Calculated properties

PBEsol gives InAlPAs (space group R3m) a volume of 24.1 Å³/atom.
PET-OMat-S (machine-learned potential) predicts that the tin titanium rhenium telluride SnTiReTe6 (space group Cm) has a lowest optical phonon at the zone centre (negative if imaginary) of 40.53 cm⁻¹.